We ran ωB97M-V//ωB97X-D3(BJ) on the removal of one neutral hydrogen atom from a free, rearranged ZrH3Cl⁺ ion to leave ZrH2Cl⁺ (remark: not checked against measurements) and found that its dissociation energy (T = 0 K) is 2.25 eV.